DFT results

[DFT (r2SCAN)] orthorhombic VRuRhIr (Pmmm, orthorhombic): principal EFG component Vzz at the Ru site = 1.25 ×10²¹ V/m²
[r2SCAN+U] monoclinic RbCr3O8 (C2/m, monoclinic), absolute temperature 300 K: median heat-carrier MFP = 3.1 nm, median heat-carrier speed = 2.0 km/s, median τph (heat carriers) = 1.5 ps
[DFT (r2SCAN)] hexagonal GdAuSn (P6_3mc, hexagonal), 197Au Mössbauer effect: electric quadrupole splitting at the gold nucleus = 0.47 mm/s, principal EFG component Vzz at the Au site = 4.43 ×10²¹ V/m², EFG asymmetry parameter η at the Au site = 0.00
[r2SCAN with hybrid band edges] Ti0.9Be0.1O1.9 gate dielectric on GaN (remark: a learned potential made the glass; this method failed a lab check: barrier for electrons): conduction-band offset ΔEc (barrier for electrons) = 0.712 eV
[r2SCAN + SOC] monoclinic La2CoAgGa (P2_1/m, monoclinic): magnetocrystalline anisotropy constant = 0.072 MJ/m³, E_MCA = 0.055 meV per magnetic atom
[hybrid DFT (HSE06)] rhombohedral LaAlO3, magnesium on the aluminum site paired with strontium on the lanthanum site (remark: the host may rearrange around Mg_Al–Sr_La(+2); the host may rearrange around Mg_Al–Sr_La(+1); a level of Mg_Al–Sr_La may be missing): (1+/2+) thermodynamic transition level above the valence band edge = 0.12 eV, (1+/2+) thermodynamic transition level below the conduction band edge = 5.34 eV
[DFT (r2SCAN)] orthorhombic MgRhPt2 (Cmmm, orthorhombic): EFG asymmetry parameter η at the Rh site = 0.00
[DFT (r2SCAN)] Ra2BiF8 (Imm2): CBM effective mass = 21.00 m_e
[r2SCAN+U] BaNiNpO6 (C2): root mean square displacement (RMSD) of Np along the crystallographic a axis at 298 K = 0.074 Å, RMS atomic displacement (Np, b axis, 298 K) = 0.073 Å, u_rms,∥c(Np, 298 K) = 0.084 Å, root mean square displacement (RMSD) of O along the crystallographic a axis at 298 K = 0.108 Å, RMS atomic displacement (O, b axis, 298 K) = 0.108 Å, u_rms,∥c(O, 298 K) = 0.116 Å
[DFT (r2SCAN)] Pt4AgBi (F-43m): spin-orbit-corrected formation energy per atom = 0.029 eV atom⁻¹
[r2SCAN+rVV10] LaBi(100) covered by TaP(001) (remark: the work of separation and contact potential missed their lab checks): W_sep = 1.23 J m⁻², contact potential difference = 0.63 eV
[DFT (r2SCAN)] CaLa6Zn2 (C2/m): unsigned quadrupole coupling constant (QCC) of Zn = 3.60 MHz, highest Zn NQR frequency = 1.05 MHz
[r2SCAN with HSE06 band edges] monoclinic Ba2LaNbO6 (C2/m, monoclinic), tungsten on the niobium site (remark: further charges may be stable): (0/1+) thermodynamic transition level above the valence band edge = 3.73 eV, (0/1+) thermodynamic transition level below the conduction band edge = 0.85 eV
[DFT (r2SCAN)] hexagonal PrAuPb (P6_3/mmc, hexagonal): principal EFG component Vzz at the Au site = 21.6 ×10²¹ V/m², EFG asymmetry parameter η at the Au site = 0.00, unsigned quadrupole coupling constant (QCC) of Au = 286 MHz, highest Au NQR frequency = 143 MHz
[DFT (r2SCAN)] orthorhombic LuCoSi (Pnma, orthorhombic) (remark: The state that began with all its spins parallel has moments of quite other sizes, and lies 19 meV per spin above this order in r2SCAN, which is far less than in the model. So its spins don't follow the model, and none of these values can be relied on): Néel point = 131 K
[DFT (r2SCAN)] rhombohedral ScAu2Zn2Ga2 (R-3m, rhombohedral): principal EFG component Vzz at the Au site = 9.11 ×10²¹ V/m², EFG asymmetry parameter η at the Au site = 0.00
[r2SCAN+U shifted to the HSE06 gap] CaV3O5 (P21/m): direct optical absorption coefficient α at λ = 589 nm = 15 per μm
[r2SCAN+rVV10] Bi2Se3(0001) covered by cubic C(111): minimum interfacial distance = 3.18 Å
[DFT (r2SCAN)] orthorhombic Na2BO2(OH) (Pnma, orthorhombic), absolute temperature 300 K: lattice contribution to the thermal conductivity = 2.7 W/m·K, isotope-pure lattice thermal conductivity (LTC) = 2.7 W/m·K, polycrystalline lattice thermal conductivity (100 nm grain size) = 2.5 W/m·K, phononic thermal diffusivity = 1.1 mm²/s, heat-capacity-weighted anharmonic phonon linewidth as a percentage of frequency = 4.3
[DFT (r2SCAN)] orthorhombic Pb2FeIrO8 (Cmmm, orthorhombic): principal EFG component Vzz at the Ir site = 20.4 ×10²¹ V/m², EFG asymmetry parameter η at the Ir site = 0.35
[hybrid DFT (HSE06)] cubic CaInF6 (Fm-3m, cubic): largest magnitude of the magnetisation integrated over one F-centred atomic sphere = 0.17 μB
[HSE06 + SOC] orthorhombic Ba2MgS3 (Pnma, orthorhombic), hole transport: maximum power factor per unit relaxation time (PF/τ) for Seebeck magnitudes ≥ 100 μV/K at room temperature = 5.8 ×10¹⁰ W/(m K² s)
[r2SCAN with HSE06 band edges] scheelite LaNbO4, titanium on the niobium site (remark: further charges may be stable): (1-/1+) thermodynamic transition level above the valence band edge = 1.17 eV, (1-/1+) thermodynamic transition level below the conduction band edge = 4.60 eV
[r2SCAN+rVV10] monoclinic Tl2HgBr4 (C2/m, monoclinic): principal EFG component Vzz at the Hg site = -28.8 ×10²¹ V/m², EFG asymmetry parameter η at the Hg site = 0.30, unsigned quadrupole coupling constant (QCC) of Hg = 269 MHz, highest Hg NQR frequency = 137 MHz
[hybrid DFT (HSE06)] cubic Cu3Co4ZrO12 (Im-3, cubic): calculated VBM–CBM gap = 0.74 eV
[r2SCAN+rVV10] orthorhombic Sr4PSe2 (Cmcm, orthorhombic): atomic volume = 32.3 Å³ per atom
[DFT (r2SCAN)] Mg5Au2Zn (Pbam): principal EFG component Vzz at the Au site = -5.99 ×10²¹ V/m², EFG asymmetry parameter η at the Au site = 0.50, unsigned quadrupole coupling constant (QCC) of Au = 79.2 MHz, highest Au NQR frequency = 41.3 MHz
[r2SCAN + SOC] monoclinic Sb2OTe2 (C2/m, monoclinic), hole transport (remark: The undoped crystal's own electrons and holes change the coefficient by 10 μV/K or more up to 10¹⁹ per cm³ at 300 K, up to 10²⁰ at 600 K and up to 10²⁰ at 900 K, and the second set's often at heavier doping and lower temperature too. Those values, of which some even have their sign reversed, hang on the gap, and on giving electrons and holes the same relaxation time. r2SCAN usually makes a gap too narrow. HSE06 gives these bands a gap of 0.35 eV): Seebeck coefficient at room temperature and a carrier concentration of 1e+18 cm⁻³ = -2 μV K⁻¹
[DFT (r2SCAN)] rhombohedral MgZn2IrO6 (R3, rhombohedral): magnetization M = 0.00 Bohr magnetons per atom
[DFT (r2SCAN)] tetragonal Sc5PtAg4 (P4/mmm, tetragonal): principal EFG component Vzz at the Pt site = -5.66 ×10²¹ V/m², EFG asymmetry parameter η at the Pt site = 0.00
[DFT (r2SCAN)] Sm4Mg3Co2 (P2/m): E_above_hull = 18 meV atom⁻¹
[r2SCAN + SOC] rhombohedral MgNi3 (R-3m, rhombohedral): magnetocrystalline anisotropy constant = 0.47 MJ/m³, E_MCA = 0.049 meV per magnetic atom, μ₀H_K = 4.3 T, magnetic hardness parameter κ = 2.77, theoretical maximum energy product = 15 kJ/m³